Calculated properties

| Formula | Space group | System | Theory | Separation of the hafnium–oxygen neighbours most extended by the load when biaxially strained by 0% [Å] | Separation of the hafnium–oxygen neighbours most extended by the load when biaxially strained by 0.8% [Å] | Separation of the hafnium–oxygen neighbours most extended by the load when biaxially strained by 2% [Å] | Separation of the hafnium–oxygen neighbours most extended by the load when biaxially strained by 3% [Å] | Separation of the hafnium–oxygen neighbours most extended by the load when biaxially strained by 4% [Å] |
|---|---|---|---|---|---|---|---|---|
| HfO2 | P21/c | baddeleyite form with β = 100° and a < b < c, stretched by the same strain in all directions in the (010) plane, thickness unconstrained | r2SCAN | 2.239 | 2.261 | 2.295 | 2.332 | 2.377 |